Computed values

crystal, system, functional, remark, Arrhenius activation energy of the reaction from the adsorbed state (250 °C) [eV], log10 of the rate constant of the reaction from the adsorbed state in s⁻¹ (250 °C), "log10 of the forward rate per site in s⁻¹, ignoring the reverse reaction (250 °C)"
"amorphous MoO3 with 4.1 OH per nm² (a model of molybdenum's native oxide), carrying the product of Mo(MeCp)(CO)2(NO) → Mo(MeCp)(CO)(NO)* + CO", "reaction Mo(MeCp)(CO)(NO)* + H2 → MoH(MeCp)(CO)(NO)* + H* (with that H on an atom that held the fragment, with further changes of bonds), 1.46 nm² cell, gas at 10 Pa", transition-state theory on optB88-vdW//r²SCAN+rVV10, not checked against measurements; a spin crossing wasn't calculated; one patch of a glass that a learned potential made; the precursor's own reaction is doubtful, 1.04, 0.9, -6.9